[transition-state theory on optB88-vdW//r2SCAN+rVV10] amorphous Si₃N₄ with F and NH surface densities of 4.3 and 4.3 nm⁻², respectively, reaction N-H* + HfCl4 → N-HfCl3* + HCl, lateral cell area 1.16 nm², under 10 Pa of gas (remark: r2SCAN+rVV10 missed its lab check on sticking probabilities; its edge-sharing tetrahedra may be unusually reactive; one patch of a glass that a learned potential made; the slab has a lower form; with estimated vibrations): Ea(from adsorbed state, 250 °C) in the Arrhenius rate law = 1.01 eV, log10[k(250 °C)/s⁻¹] for the adsorbed precursor state reacting = 3.4, log10 of the rate constant of the reverse reaction in s⁻¹ at 250 °C = 10.1, log10 of the reactive sticking probability at 250 °C = -5.1
[r2SCAN + Landauer transport] Σ61 (954)[-111] symmetric tilt grain boundary in bcc Mo (remark: this method missed its lab check; may not be converged): RA = 0.715 fΩ m², mean probability of electron backscattering at the interface = 46.1 %, G/A (Landauer) = 0.6444 ×10¹⁵ S/m²
[DD-PBE0] O interstitial in amorphous In-Ga-O (In:Ga = 2:1), at a site where it rests at charge 0 as a peroxide ion, with O bonded to Ga at 2.02 Å, Ga at 2.02 Å, In at 2.30 Å, and O bonded to In at 2.20 Å, In at 2.21 Å, Fermi level at the conduction band minimum, against ½O2 (remark: a learned potential made the glass; not checked against measurements, and a related check on crystals missed; a single hole may be bound too weakly; one site in one model): formation energy in charge state -1 = 0.29 eV
[HSE06 on r2SCAN+rVV10 geometries] cation-deficient rocksalt AlN with 18.8% Ge and 6.25% compensating vacancies on the cation sublattice, zero pressure, one Al₃₆Ge₉N₄₈ SQS (remark: this method missed its lab check): calculated band-gap energy (counting any defect levels) = 3.81 eV
[PBEsol + a Boltzmann size-effect model] NbRh (Pmma), J ⟂ [001] within the (010) surface plane, single crystal, Fuchs-Sondheimer-type diffuse surfaces with p = 0 (remark: not checked against measurements; its bulk resistivity comes from a calculation that missed its lab check; the lattice has imaginary phonons at 295 K in one or more functionals): resistivity of a 5 nm wide square wire at 295 K = 71.6 μΩ·cm, resistivity of a 10 nm wide square wire at 295 K = 60.1 μΩ·cm, resistivity of a 20 nm wide square wire at 295 K = 54.4 μΩ·cm
[r2SCAN ΔSCF on r2SCAN+rVV10 geometries] Ru(0001) with one hcp-bound O atom per four top-layer Ru atoms (2×2 periodicity), surface Ru atom (bonded to O and 9 Ru, and to Cl of the adsorbate; 1.1 Å below the adsorbate-free surface's top heavy atom; one of 2 alike) beside intact adsorbed MoCl5, surface coverage 0.99 nm⁻² (remark: its lab check passed, but had no case like this; at best metastable, as a reacted form is lower): Ru 3d5/2 BE (vs. EF, one-point calibration to experiment) = 280.16 eV, Ru 3d5/2 CLS relative to the substrate component = 0.16 eV, Ru 3d5/2 initial-state shift vs. the substrate line = 0.21 eV, final-state component of the Ru 3d5/2 CLS (referenced to the substrate line) = -0.05 eV
[RPBE//rev-vdW-DF2] SiH₃Cl on Si-terminated CoSi₂(111) with 16.1 preadsorbed Si atoms per nm², simulation cell of 1.12 nm² in the surface plane (remark: the same calculation in rev-vdW-DF2 missed its lab check on clean surfaces): adsorption energy E_ads (negative = bound) = 0.15 eV, adsorption energy relative to that on the clean surface (positive = destabilized) = 0.01 eV
[HSE06-D3(BJ)//r2SCAN+rVV10] LaF₃ (0001) surface, reaction La* + PMe3(g) → La(PMe3)* at a top La atom (originally bonded to 9 F), lateral cell area of 1.33 nm² (remark: not checked against measurements): reaction energy of ligand uptake = -1.06 eV